First-principles data

When Sn$_{5}$SiP$_{6}$ (Cm, No. 8) is calculated with SevenNet-0 (machine-learned potential) (remark: doubtful: it includes the strain energy of another functional's geometry), the energy of mixing ΔE$_{mix}$ (reference states: SnP and SiP, both in space group R3m) is 30.44 meV atom⁻¹.